With mTASK, we obtain for a neutral Ge vacancy (site 1 of 2) in Ge2HfTiO6 (R3m) (40-atom cell) a computed largest energy gap near the Fermi level of 3.231 eV and a computed HOMO-LUMO energy gap ΔEHL of 0.000 eV.